{"compound": "MgPt3Sn5", "space_group": "Imm2, #44", "method": "r²SCAN", "E_f [eV per atom]": -0.6}
{"compound": "Sc17RuMo2SbO36", "space_group": "P1, #1", "method": "r²SCAN", "E_f [eV per atom]": -3.3}
{"compound": "NaSc2Mg2B6", "space_group": "P-6m2, #187", "method": "r²SCAN", "E_f [eV per atom]": -0.5}
{"compound": "Hf3TaC4", "space_group": "C2/m, #12", "method": "r²SCAN", "E_f [eV per atom]": -1.0}
{"compound": "Fe2Co", "space_group": "I4/mmm, #139", "method": "r²SCAN", "E_f [eV per atom]": -0.2}
{"compound": "Mg3MnBe2Al3", "space_group": "P-62m, #189", "method": "GGA-PBEsol", "E_f [eV per atom]": 0.2}
{"compound": "CsY3Hf2Zr2N8", "space_group": "R-3m, #166", "method": "r2SCAN+rVV10", "E_f [eV per atom]": -1.9}
{"compound": "rock-salt scandium mononitride", "space_group": "Fm-3m, #225", "experiment": "formation enthalpy = -284.5 kJ/mol (single crystal, 298 K)", "method": "r²SCAN", "E_f [eV per atom]": -2.2}
{"compound": "Li2CaAl2O2N2", "space_group": "P4_2/m, #84", "method": "HSE", "E_f [eV per atom]": -1.9}
{"compound": "La2ZnO4", "space_group": "I4/mmm", "method": "HSE", "E_f [eV per atom]": -2.9}
{"compound": "Er8Os5Cu3", "space_group": "Pm-3m", "method": "r²SCAN", "E_f [eV per atom]": -0.3}
{"compound": "PbY4Te3", "space_group": "I4/mmm, #139", "method": "r2SCAN+rVV10", "E_f [eV per atom]": -1.4}
{"compound": "ZnIn3Al3SnN8", "space_group": "P1", "method": "r2SCAN+rVV10", "E_f [eV per atom]": -0.7}
{"compound": "NdScGe", "space_group": "I4/mmm", "method": "r²SCAN", "E_f [eV per atom]": -0.8}
{"compound": "La2ON", "space_group": "I4_1/amd, #141", "method": "r2SCAN+rVV10", "E_f [eV per atom]": -2.4}
{"compound": "Pa5N7Te3", "space_group": "P4/nmm", "method": "r²SCAN", "E_f [eV per atom]": -1.8}
{"compound": "ErCuW2O8", "space_group": "P2/c", "method": "r²SCAN", "E_f [eV per atom]": -2.5}
{"compound": "HfMnB4", "space_group": "Cmmm, #65", "method": "r²SCAN", "E_f [eV per atom]": -0.7}
{"compound": "ZrO(OH)2", "space_group": "P2_1/c, #14", "experiment": "ZrO(OH)2 (phase not stated): formation enthalpy = -338 kcal/mol (298 K)", "method": "PBE0", "E_f [eV per atom]": -2.3}
{"compound": "Mg2NiPt", "space_group": "Fm-3m, #225", "method": "r²SCAN", "E_f [eV per atom]": -0.5}
{"compound": "Sm18Si4As17", "space_group": "P-3m1, #164", "method": "r²SCAN", "E_f [eV per atom]": -1.6}
{"compound": "In6Ga17IrO36", "space_group": "P1, #1", "method": "HSE", "E_f [eV per atom]": -1.8}
{"compound": "CsAuSn15Te15", "space_group": "P1, #1", "method": "r2SCAN+rVV10", "E_f [eV per atom]": -0.3}
{"compound": "Sc7As3Se", "space_group": "P4/nmm, #129", "method": "r²SCAN", "E_f [eV per atom]": -1.2}